The (110) surface of Heusler LiNi2Ge (Fm-3m) (no spin) was studied in r²SCAN, where its specific surface energy equals 1.18 J/m2.
a (001)-oriented Ca₃Ni₂In₃ surface (C2/m, monoclinic) (non-spin-polarized) was studied in r²SCAN, where its specific surface energy equals 0.86 J/m2.